Simulation summary

formula & symmetry & method & sizes of spin moments (with spin-orbit coupling, Cu) [μB] \\
\hline
Cu$_{2}$LaBa$_{2}$TlO$_{7}$ & Pmm2 & DFT (r2SCAN) & 0.49 \\